## ScRuIn2 in Cmcm
r2SCAN results
worst-axis ρ$_{0λ}$: 22.2 ×10⁻¹⁶ Ω m²

## K$_{5}$VO$_{4}$F$_{2}$ in #38
r2SCAN shifted to the HSE06 gap results
direct-transition absorption onset at α = 1 × 10⁴ cm⁻¹: 5.59 eV
calculated onset–gap separation (E$_{onset}$ − E$_{gap}$): 0.01 eV
direct-transition absorption onset at α = 10 × 10⁴ cm⁻¹: 5.63 eV
589 nm absorption coefficient due to k-conserving transitions: 0.00 per μm
photovoltaic efficiency limit of a 0.5 μm film from direct optical transitions: 0.0 %

## Fe$_{2}$Ni$_{8}$Ge in #12
r2SCAN results
Fe 3d PDOS per atom integrated over occupied states: 6.6
occupied Fe 3d band center relative to the Fermi level: -3.48 eV
Ni 3d PDOS per atom integrated over occupied states: 8.8
occupied Ni 3d band center relative to the Fermi level: -2.28 eV
Ge 4s PDOS per atom integrated over occupied states: 1.5
occupied Ge 4s band center relative to the Fermi level: -10.01 eV

## Mg$_{2}$ScWO$_{6}$ in #1
r2SCAN+U results
hull distance: 57 meV per atom
mass per unit volume: 5.67 g/cm³